Simulation summary

formula & space group & case & method & net moment [μB per atom] \\
\hline
GeNi6Ga & P4/mmm & - & LDA & 0.00 \\
Sr2FeTaO6 & P4/mmm & (001)-plane biaxial strain: +1% & N12-SX & 0.50 \\